At the rev-vdW-DF2 level, Si-terminated C49-TiSi2(021) with Ni in place of one Si atom 5.1 Å below the surface (a<c<b cell choice) (remark: this method missed its lab check on pure metals; the real surface would probably be partly covered by its own adatoms) shows a substitution energy (Ni taken from ferromagnetic solid Ni, Si returned to solid Si) of 0.17 eV.
According to BEEF-vdW on rescaled rev-vdW-DF2 geometries, a single Ir-for-Al substitution in the terminating Al plane of Al3Ti(110) (remark: the same calculation in rev-vdW-DF2 missed its lab check on pure metals) has a substitution energy (Ir taken from solid Ir, Al returned to solid Al) of -0.21 eV and a segregation energy (from the like site 5.4 Å deep, negative if this site is favored) of 0.20 eV.
According to r2SCAN+rVV10 on rescaled rev-vdW-DF2 geometries, Zr substituting for one Co atom in the top layer of Co/Si-terminated CoSi2(110) (off-site relaxation of Zr) (remark: the same calculation in rev-vdW-DF2 missed its lab check on pure metals) has a substitution energy (Zr taken from solid Zr, Co returned to ferromagnetic solid Co) of -0.21 eV and a segregation energy (from the like site 3.8 Å deep, negative if this site is favored) of -2.25 eV.
At the BEEF-vdW on rescaled rev-vdW-DF2 geometries level, one iodine atom incorporated on the silicon sublattice of TiSi at 0.7 Å below the Si/Ti-terminated (210) face (a > c > b, I off-site after relaxation) (remark: the same calculation in rev-vdW-DF2 missed its lab check on pure metals) shows a substitution energy (I taken from gaseous HI minus ½ H2, Si returned to solid Si) of 0.24 eV and a segregation energy (from the like site 5.0 Å deep, negative if this site is favored) of -3.89 eV.